Calculated properties

Cu2Pt (P-3m1, No. 164), (0001) in-plane biaxial strain of +1.5%, no out-of-plane cell relaxation; PET-MAD-S 1.6 (machine-learned potential); lowest optical phonon frequency at Γ (imaginary shown as negative) 81.87 cm⁻¹
Na2CdSe2 (Ibam); PET-OMat-S+D3(BJ) (machine-learned potential); lowest optical phonon frequency at Γ (imaginary shown as negative) 49.85 cm⁻¹
AlLiS2 (P3m1, No. 156), -1.5% equibiaxial strain in (0001); PBEsol; lowest optical phonon frequency at Γ (imaginary shown as negative) 71.92 cm⁻¹
Ba2O6SiTi (Fm-3m, No. 225); rigid-ion Morse (force field); lowest optical phonon frequency at Γ (imaginary shown as negative) 123.5 cm⁻¹
Cr3GaO (Pm-3m, No. 221), external pressure of 15 GPa; r2SCAN; lowest optical phonon frequency at Γ (imaginary shown as negative) -94.20 cm⁻¹
C3PbSi2 (Imm2, No. 44); PET-MAD-S 1.6+D3(BJ) (machine-learned potential); lowest optical phonon frequency at Γ (imaginary shown as negative) 153.2 cm⁻¹
TiCu (P-6m2), -1.6% biaxial strain in the (0001) plane; PBEsol; lowest optical phonon frequency at Γ (imaginary shown as negative) 120.9 cm⁻¹
In2ScAlN4 (P3m1); PET-MAD-S 1.6 (machine-learned potential); lowest optical phonon frequency at Γ (imaginary shown as negative) 74.51 cm⁻¹
GeSnS4, sheet, on the lattice of GeSnSe4; PBE+D3(BJ); lowest optical phonon frequency at Γ (imaginary shown as negative) 83.61 cm⁻¹
BrClTi (P4/nmm, No. 129); PET-OMat-S (machine-learned potential); lowest optical phonon frequency at Γ (imaginary shown as negative) 34.16 cm⁻¹
Na2TaNbO6 (P4/m); SevenNet-l3i5 (machine-learned potential); lowest optical phonon frequency at Γ (imaginary shown as negative) -124.0 cm⁻¹
CoAl3 (Pm-3m), -1.5% uniaxial strain along [111]; PBEsol; lowest optical phonon frequency at Γ (imaginary shown as negative) 146.5 cm⁻¹
MgO3Si (C2/m, No. 12); MACE-MPA-0+D3(BJ) (machine-learned potential); lowest optical phonon frequency at Γ (imaginary shown as negative) 165.0 cm⁻¹
O9Pb3Ti2Zr (P4/mmm, No. 123); PBEsol; lowest optical phonon frequency at Γ (imaginary shown as negative) -204.4 cm⁻¹
hexagonal HgO; MACE-MPA-0+D3(BJ) (machine-learned potential); lowest optical phonon frequency at Γ (imaginary shown as negative) 43.15 cm⁻¹
Cd2Hg2Se5Zn (Imm2, No. 44); Stillinger-Weber (force field); lowest optical phonon frequency at Γ (imaginary shown as negative) 40.04 cm⁻¹